First-principles data

LaInGeS4 (space group P21) by r2SCAN + spin-orbit coupling => undoped carriers of each sign (900 K) 4.2e+15 per cm³
rhombohedral GeSb2Se4 (space group R3m, no. 160) by r2SCAN + spin-orbit coupling (remark: The undoped crystal's own electrons and holes change the coefficient by 10 μV/K or more up to 10¹⁹ per cm³ at 300 K, up to 10²⁰ at 600 K and up to 10²⁰ at 900 K, and the second set's often at heavier doping and lower temperature too. Those values, of which some even have their sign reversed, hang on the gap, and on giving electrons and holes the same relaxation time. r2SCAN usually makes a gap too narrow. HSE06 gives these bands a gap of 0.08 eV) => undoped carriers of each sign (300 K) 3e+18 per cm³, undoped carriers of each sign (600 K) 1.5e+19 per cm³, undoped carriers of each sign (900 K) 4.2e+19 per cm³
hexagonal WO3 (space group P6/mmm, no. 191) by r2SCAN + spin-orbit coupling (remark: The undoped crystal's own electrons and holes change the coefficient by 10 μV/K or more up to 10¹⁸ per cm³ at 600 K and up to 10¹⁹ at 900 K, and the second set's often at heavier doping and lower temperature too. Those values, of which some even have their sign reversed, hang on the gap, and on giving electrons and holes the same relaxation time. r2SCAN usually makes a gap too narrow. HSE06 gives these bands a gap of 1.68 eV) => undoped carriers of each sign (600 K) 3.3e+16 per cm³, undoped carriers of each sign (900 K) 1.2e+18 per cm³
monoclinic Cu2HgSiSe3S (space group Cm, no. 8) by r2SCAN + spin-orbit coupling (remark: The undoped crystal's own electrons and holes change the coefficient by 10 μV/K or more up to 10¹⁹ per cm³ at 600 K and up to 10²⁰ at 900 K, and the second set's often at heavier doping and lower temperature too. Those values, of which some even have their sign reversed, hang on the gap, and on giving electrons and holes the same relaxation time. r2SCAN usually makes a gap too narrow. HSE06 gives these bands a gap of 1.05 eV) => undoped carriers of each sign (300 K) 5.9e+15 per cm³, undoped carriers of each sign (600 K) 6.9e+17 per cm³, undoped carriers of each sign (900 K) 5.2e+18 per cm³